DFT results

Within HSE06 on r2SCAN geometries, an O atom (bonded to 4 Zn; 3.66 Å from the defect) at interstitial H (charge -1; as a hydroxyl; nearest metals Zn at 2.3 Å, Ga at 2.3 Å, In at 2.6 Å, In at 2.8 Å and In at 2.8 Å) in InGaZnO4 in a low-density amorphous state at 4.75 g/cm³ (remark: such values missed their lab check; a learned potential made the glass; it may ionize in a larger cell; metals trap two of the electrons, and in HSE06 such forms are almost never as stable as charge +1; includes a lasting rearrangement of the glass) is found to have a ¹⁷O NMR quadrupolar coupling parameter C_Q of -2.53 MHz.